Cd2RuCl6 (C2/m) was studied in r2SCAN+rVV10, where its calculated energy band gap equals 2.11 eV. Within r2SCAN+rVV10, Sn3Te (tin telluride) (No. 123) is found to have a calculated energy band gap of 0.00 eV. The (331) surface of Y2AgGa (Fm-3m) was studied in DFT-r2SCAN, where its work function φ equals 3.30 eV. In3Al2P5 (indium aluminum phosphide) (No. 44) was studied in HSE06 with spin-orbit coupling where it matters, at 300 K, where its valence-band DOS effective mass md* from HSE06 equals 0.75 mₑ. Ca3Ga intermetallic (No. 62) was studied in DFT-r2SCAN, where its ρ equals 2.36 g/cm³, its cohesive energy Ec equals 2.58 eV/atom and its density of states at the Fermi level equals 0.365 per eV per atom. V_O^0 in PtBi3Ge2O11 (No. 16) was studied in DFT-r2SCAN, where its change in total supercell magnetisation on introducing a vacancy equals 0.91 μ_B. IrPtZn2 intermetallic (No. 225) was studied in DFT-r2SCAN, where its V/N equals 13.8 A^3/atom. As measured, CoNi (Fm-3m) has an ordered moment of 1.8 μB (for Co, neutron diffraction) and a saturation moment per atom of 1.2 μB (extrapolated to 0 K and infinite field, magnetic induction). CoNi intermetallic (No. 166) was studied in DFT-r2SCAN, where its largest atomic magnetic moment equals 1.93 μ_B, its saturation magnetisation μ_0M_s equals 1.39 T, its unsigned degree of spin polarisation at EF equals 71 % and its ferromagnetic stabilization energy relative to the lowest competing magnetic order equals 25 meV per magnetic atom.